Computed values

* freestanding anatase (I41/amd) TiO₂ (001) slab with 6 cation layers, (2×2) surface cell of 57 Å², 6 HF adsorbed per side: r2SCAN+rVV10 (remark: not checked against measurements) mean bond length of OH bound to 3 cations (at the surface) 2.12 Å, mean Bader charge of OH bound to 3 cations (at the surface) -0.63 e, mean Bader charge of H2O bound to no cations (at the surface) 0.10 e
* freestanding (1̄01)-oriented monoclinic HfO₂ (P21/c) thin film with a thickness of 8 cation layers, each surface carrying 4 added H₂O per 35 Å²: r2SCAN+rVV10 (remark: not checked against measurements) mean bond length of OH bound to 3 cations (at the surface) 2.27 Å, mean Bader charge of OH bound to 3 cations (at the surface) -0.69 e, mean Bader charge of H2O bound to 1 cation (at the surface) -0.01 e